{"formula": "SrGe3S4", "sg": "Pm", "xc": "DFT-r2SCAN", "electronic permittivity": 9.72, "ionic permittivity": 13.0, "refractive index": 3.12, "birefringence": 0.451, "reflectance below the gap": 0.264, "electronic polarisability [Å³ per formula unit]": 31.8}
{"formula": "Ba2P2S6", "sg": "No. 14", "xc": "r2SCAN and r2SCAN+rVV10", "electronic permittivity": 4.64, "ionic permittivity": 3.87, "refractive index": 2.16, "birefringence": 0.088, "reflectance below the gap": 0.134, "electronic polarisability [Å³ per formula unit]": 33.4}